Computed values

In2GaTe3 [P-3m1] was studied in LAK, where its N(E) within ~0.4 eV of EF equals 0.414 states/eV per atom.
Within r²SCAN+SOC, a neutral Cu-on-In antisite defect (Cu_{In}) in Pd2CuIn [I4/mmm] (32-atom supercell, elemental reference states) (remark: doubtful: it includes the strain energy of another functional's geometry) is found to have a formation enthalpy of 1.2 eV.
Within HSE06 hybrid DFT, a neutral F vacancy (site 3 of 3) in Pd2InF8 [C2/m] (33-atom cell, from the pure elements) (remark: doubtful: it includes the strain energy of another functional's geometry) is found to have a formation enthalpy of 2.2 eV.
Within HSE06 hybrid DFT, the (11-20) surface plane of V3Ru4Zn [R-3m] (6.3 Å thin film) (remark: doubtful: it includes the strain energy of another functional's geometry) is found to have a surface energy σ of 2.8 J/m^2.
Al2CS [I-42d] was studied in r²SCAN+D3(BJ) (remark: doubtful: it includes the strain energy of another functional's geometry), where its ΔEf equals -0.8 eV per atom.
Cr on the Ir site (Cr_{Ir}) in calcium iridate (CaIrO3) [P6_322] (site fraction 1/6) was studied in r²SCAN+rVV10, where its ΔE_sub equals -4.5 eV.
Within HSE06 hybrid DFT, the (010) surface plane of InAlSe2 [P-1] (15.1 Å thin film) is found to have a calculated band gap of 1.4 eV.
The (100) surface plane of K3H2F [Immm] (9.7 Å thin film) was studied in DFT (PBEsol), where its surface energy σ equals 0.4 J/m^2.
Within DFT (PBEsol), the (001) surface plane of Mg2Sc2Co [I4/mmm] (10.0 Å thin film) is found to have a calculated band gap of 0.0 eV.
The (11-20) surface plane of Al5P3AsSb [R3m] (6.0 Å thin film) was studied in DFT (PBEsol), where its surface energy σ equals 0.8 J/m^2.
perovskite YGaO3 [Pnma] was studied in r²SCAN+D3(BJ)-ATM, where its CBM effective mass equals 0.47 mₑ.
Within r²SCAN+D3(BJ), Zn on the Nb site (Zn_{Nb}) (site 2 of 3) in 4H-niobium diselenide [P-6m2] (site fraction 1/12) is found to have a N(E) within ~0.4 eV of EF of 0.718 states/eV per atom.